{"compound": "AlPt₂Pd", "space_group": "P4/mmm", "method": "HSE06", "computed bandgap [eV]": 0.0}
{"compound": "Ag₃Cd", "space_group": "Cmcm", "method": "LDA", "computed bandgap [eV]": 0.0}
{"compound": "ZrSn2S4Se2", "space_group": "Cm", "system": "+2.4% uniaxial strain along [010]", "method": "HSE06+D3", "computed bandgap [eV]": 1.4}
{"compound": "VInO₄", "space_group": "Cmcm", "system": "+1% (001) biaxial strain", "method": "r2SCAN+rVV10", "computed bandgap [eV]": 3.6}
{"compound": "V₂Hf₂SiGe", "space_group": "I4mm", "method": "HSE06", "computed bandgap [eV]": 0.0}
{"compound": "Cu₂AgIr₃", "space_group": "P3m1", "system": "-0.5% (10-10) biaxial strain", "method": "r2SCAN-L", "computed bandgap [eV]": 0.0}
{"compound": "ZnCuS₂O₈", "space_group": "C2/m", "system": "+1.5% (001) biaxial strain", "method": "HISS", "computed bandgap [eV]": 4.3}
{"compound": "TiHgCu₂S₄", "space_group": "I-42m", "method": "r2SCAN", "computed bandgap [eV]": 0.5}
{"compound": "C₁₆H₁₂N₂O₈PtS₄", "space_group": "P-1", "system": "at 6 GPa", "method": "HSE06+D3(BJ)", "remark": "doubtful: the cell isn't fully relaxed", "computed bandgap [eV]": 1.9}
{"compound": "Sn₂AgLaMg", "space_group": "I-4m2", "method": "TPSS", "computed bandgap [eV]": 0.0}
{"compound": "PbSnSeTe", "space_group": "P4/nmm", "system": "-0.75% (001) biaxial strain", "method": "r2SCAN+rVV10", "computed bandgap [eV]": 0.0}
{"compound": "Ir₂FeHf₃", "space_group": "P4/mmm", "method": "SOGGA", "computed bandgap [eV]": 0.0}
{"compound": "Zn₂CuPdSr₄", "space_group": "P-6", "method": "HSE06", "computed bandgap [eV]": 0.0}
{"compound": "ZrTi3Co2Ni2Ge4", "space_group": "Pm", "method": "HSE06", "computed bandgap [eV]": 0.0}
{"compound": "bcc Ar", "space_group": "Im-3m", "method": "LDA", "computed bandgap [eV]": 8.1, "measured": "Ar (solid): band gap 14.2 eV (direct)"}
{"compound": "C₆HF₅O", "space_group": "Cc", "system": "-3% strain along [100], no Poisson relaxation", "method": "HSE06+D3(BJ)", "computed bandgap [eV]": 4.3}
{"compound": "HfCuIr2Co2Al2", "space_group": "P-4m2", "system": "-1.5% biaxial strain in the (001) plane", "method": "BLYP", "computed bandgap [eV]": 0.0}
{"compound": "Hf2Ti2SnS10", "space_group": "C2/m", "system": "+2.4% biaxial strain in the (100) plane, other dimensions held", "method": "HSE06+D3(BJ)", "computed bandgap [eV]": 1.3}
{"compound": "C₆H₁₅Cl₃CuN₂O", "space_group": "Pna2₁", "system": "at 1.5 GPa", "method": "B1WC", "computed bandgap [eV]": 2.7}
{"compound": "CuLaBaS₂Te", "space_group": "Cmcm", "method": "HSE06", "computed bandgap [eV]": 1.6}
{"compound": "AlIn₄P₃As₂", "space_group": "I-4m2", "system": "in the unit cell of In₄AlP₃Sb₂", "method": "HSE06", "computed bandgap [eV]": 0.8}
{"compound": "AgK₂Cs₃Sb₂", "space_group": "R-3m", "system": "-2.4% (10-10) biaxial strain", "method": "sX-LDA", "computed bandgap [eV]": 1.2}
{"compound": "TiSeHBr", "space_group": "R3m", "method": "GW (G0W0@HSE06)", "computed bandgap [eV]": 2.2}
{"compound": "ZnCu₂SiSSe₃", "space_group": "Cm", "system": "Cm chemical order, 50% hetero-pairs", "method": "PBEsol", "computed bandgap [eV]": 0.6}
{"compound": "Zn₂Os₂LaC", "space_group": "P4/mmm", "method": "BLYP", "computed bandgap [eV]": 0.0}
{"compound": "Zn₂MgK₃P₃O₁₂", "space_group": "C2", "system": "in the unit cell of K₃MgZn₂As₃O₁₂", "method": "PBEsol0", "computed bandgap [eV]": 6.6}
{"compound": "Nb₃ScYC₄", "space_group": "Cm", "system": "-1.2% (001) biaxial strain", "method": "HISS", "computed bandgap [eV]": 0.0}
{"compound": "Zn₂SrTl₂S₄", "space_group": "C2/m", "method": "LDA", "computed bandgap [eV]": 1.7}
{"compound": "Al₄Cu₅Ni", "space_group": "P3m1", "method": "r2SCAN", "computed bandgap [eV]": 0.0}
{"compound": "Mo₂Y₅S₁₂", "space_group": "C2/m", "method": "PBEsol", "computed bandgap [eV]": 0.0}
{"compound": "InNi₄Pt", "space_group": "P-6m2", "method": "PBEsol", "computed bandgap [eV]": 0.0}
{"compound": "Cd₅Mg₂S₅Se₂", "space_group": "R3m", "method": "HSE06", "computed bandgap [eV]": 0.9}